Cs6SI2Br2 (space group C2/m) was studied in r²SCAN+rVV10, where its electron density of states mass equals 0.50 m_e, its effective density of conduction states at 300 K equals 9e+18 per cm³, its distance to the next conduction band equals 1.49 eV, its hole density of states mass equals 30 m_e, its effective density of valence states at 300 K equals 4.1e+21 per cm³ and its distance to the next valence band equals 0.00 eV.